Computed values

HfZrCSe (space group R3m), -2.4% biaxial strain in the (0001) plane by DFT (PBE) (remark: doubtful: it includes the strain energy of another functional's geometry) -> total energy per atom referenced to zero strain 35.93 meV atom⁻¹
infinite-layer CuCaO2 by DFT (r2SCAN) -> heat of formation -2.0 eV/atom
GeSi13 (space group R3) by PET-OMAD-S (machine-learned potential) -> bulk elastic modulus 86 GPa
HfZrSnSe6 (space group P3m1) by SevenNet-0 (machine-learned potential) -> lowest optical phonon frequency at Γ (imaginary shown as negative) 20.93 cm-1
ZnSe (space group R3m), under biaxial strain of +1% in the (0001) plane by PBE+D4 -> conduction-band effective mass 0.10 m_0 [measured: unstrained ZnSe (zincblende, F-43m): electron mass 0.14 m_e (300 K)]
SrAg2Ge2 (space group I4/mmm) by r2SCAN+rVV10 (remark: doubtful: it includes the strain energy of another functional's geometry) -> heat of formation -0.4 eV/atom
Te3O4 (space group Pmmm), under 8 GPa pressure by r2SCAN+D3(BJ)-ATM -> volume per atom 19 Å³/atom
NaCl-type YS, under 6 GPa pressure by DFT (PBEsol) -> unit-cell edge length a 5.364 Å, density 5.205 g cm⁻³, average nearest-neighbor distance 2.682 Å, shortest S–neighbor distance in the first coordination shell 2.682 Å, d_max from S to its first coordination shell 2.682 Å, dilatation ΔV/V -5.057 % [measured: YS (Fm-3m) at ambient pressure: a = 5.49 Å; YS (cubic, Fm-3m) at ambient pressure: density 4.92 g/cm³]
Pb2TiRuO6 (space group I4/m), -0.8% uniaxial strain along [001] by hybrid DFT (HSE06) -> net spin moment 0.2 Bohr magnetons per atom
Mg3Zn5O8 (space group Amm2) by DFT (PBE) -> energy per atom referenced to the C2 atomic arrangement 2.494 meV atom⁻¹
half-Heusler FeTaSb by MACE-MPA-0 (machine-learned potential) -> bulk elastic modulus 226 GPa
ordered Sn0.3Si0.7 (space group R3m) by DFT (LDA) (remark: doubtful: it includes the strain energy of another functional's geometry) -> heat of formation 0.1 eV/atom